Q: What does ωB97M(2)//PBE0-D3(BJ) give for the gas-phase reaction SiCl(NH2)3 → Si(NH2)3 + Cl?
A: The DH_298 (bond dissociation enthalpy) is 502.1 kJ mol⁻¹.

Q: What does r2SCAN-D4//PBE0-D3(BJ) give for the gas-phase reaction Ge(tBu)4 → Ge(tBu)3 + tBu?
A: The DH_298 (bond dissociation enthalpy) is 219.7 kJ mol⁻¹.